DFT results

Crystal & Symmetry & Theory & Remark & Result \\
\hline
LaAu6Ga4 & P-6m2 & DFT (r2SCAN) & - & electronic DOS at the Fermi energy 0.35 per eV per atom \\
SnPdCa$_4$ & C2/c, #15 & DFT (r2SCAN) & - & atomic volume 30.8 Å3/atom \\
NiKRb$_2$Br$_6$ & P2$_1$/c, #14 & r²SCAN+U+rVV10 & - & magnetic moment per atom 0.10 μB/atom \\
Fe$_3$CaSi$_2$ & P6/mmm, #191 & DFT (r2SCAN) & - & principal component of the electric field gradient at the calcium site 0.81 ×10²¹ V/m²; Ca-site field-gradient asymmetry parameter 0.00; Ca NQCC (absolute value) 0.804 MHz; highest Ca NQR frequency 0.172 MHz; principal component of the electric field gradient at the iron site -3.19 ×10²¹ V/m²; Fe-site field-gradient asymmetry parameter 0.87 \\
Ra$_3$Tl$_2$O$_5$Cl$_2$ & I4/mmm, #139 & DFT (r2SCAN) & - & Bader volume averaged over Tl sites 16.0 Å^3; Bader volume averaged over Ra sites 28.1 Å^3; Bader volume averaged over O sites 14.9 Å^3; Bader volume averaged over Cl sites 31.2 Å^3 \\
MgCoGa & Pmmm & DFT (r2SCAN) & - & electronic DOS at the Fermi energy 0.019 per eV per atom \\
ZrCu2Ga2 & I4/mmm & DFT (r2SCAN) & - & C$_{11}$ 178 GPa; C$_{12}$ 98.4 GPa; C$_{13}$ 112 GPa; C$_{33}$ 184 GPa; C$_{44}$ 62.0 GPa; C$_{66}$ 72.2 GPa \\
Ru$_2$GdB$_2$ & Fddd, #70 & DFT (r2SCAN) & metallic, and in good metals electrons carry most of the heat & carrier thermal conductivity LσT at 300 K calculated with PBEsol 14 W/(m K); Pugh's ratio B/G 3.20; v$_l$ 5.52 km s⁻¹; transverse speed of sound 2.59 km s⁻¹; mean acoustic wave velocity 2.92 km s⁻¹; Debye characteristic temperature 357 K; κ$_{ph}$,min 1.0 W/(m K) \\